Calculated properties

According to r²SCAN+rVV10, Cs₂Mn₃Se₄ [Ibam] (300 K) has a median phonon MFP for thermal transport of 16 nm, a median group velocity vg of the heat carriers of 1.5 km s⁻¹ and a median relaxation time of heat-carrying phonons of 11 ps.

According to DFT (r2SCAN), LiLa₄CuO₈ [Cmmm] has a valence-band Fröhlich constant of 4.47, a hole polaron binding energy of 252 meV and an average longitudinal optical (LO) phonon energy of 54 meV.